Calculated properties

When P63/mmc Cd(10-11) on F-43m ZnTe(110) is calculated with r2SCAN+rVV10, the shortest distance across is 2.67 Å and the interface dipole is -0.44 eV.
We ran a dielectric-dependent hybrid+SOC on the β-(Al0.125Ga0.875)2O3–β-(Al0.375Ga0.625)2O3 heterointerface on β-Ga2O3(001) and found that its electron barrier from the first layer into the second is 0.438 eV, its theoretical first layer's gap is 5.231 eV and its theoretical second layer's gap is 5.714 eV.
We ran r2SCAN+rVV10 on I4/mcm Ta2B(101) on P42/mnm TiO2(100) and found that its shortest distance across is 1.92 Å and its interface dipole is -1.79 eV.
When orthorhombic Ag2SeO4(011) with a cubic MgAg(110) overlayer is calculated with r2SCAN+rVV10 with HSE06 band edges (remark: this method failed a lab check: a barrier's change between two metals on one substrate), the electron barrier is -0.10 eV and the hole barrier is 2.13 eV.
When diamond-type C(111) covered by Pt3Sn(111) is calculated with r2SCAN+rVV10 (remark: this method failed its lab check), the work of separation is 1.44 J/m², the work of adhesion (at most twice the metal's surface energy) is 1.44 J/m² and the contact angle is 99 degrees.
When a hexagonal Nb5N6(0001)/orthorhombic InS(010) junction is calculated with r2SCAN+rVV10, the shortest distance across is 2.37 Å and the interface dipole is -2.76 eV.
When rutile-type TiO2(100) covered by Au(001) is calculated with r2SCAN+rVV10, the spacing is 2.52 Å.
We ran DFT (r2SCAN) on Y in place of Co at the interface of CoSi2(001) on Si(001), sevenfold (1.69×10¹⁴ per cm²) (remark: another sort of site lies lower; a lone dopant may differ; an idealized interface; this method failed its lab check) and found that its shift of the electron barrier (doped less clean) is -0.35 eV.
When a hexagonal NbSi2(10-10)/cubic Cu3VSe4(110) junction is calculated with r2SCAN+rVV10 (remark: this method failed a lab check: work of separation), the work of separation is 1.66 J/m².
We ran r2SCAN+rVV10 on a cubic Nb(110)/cubic RuSi(110) junction (remark: this method failed a lab check: work of separation) and found that its work of separation is 4.67 J/m².
We ran r2SCAN+rVV10 on a hexagonal TaB2(10-12)/tetragonal Cu2CdGeTe4(001) junction (remark: this method failed a lab check: work of separation) and found that its work of separation is 2.09 J/m².
We ran DFT (r2SCAN) on Sc3W on SiO2 (remark: a learned potential made the glass) and found that its effective work function is 3.265 eV, its work function of the parted electrode is 3.004 eV and its unrelaxed work of separation is 3.890 J/m².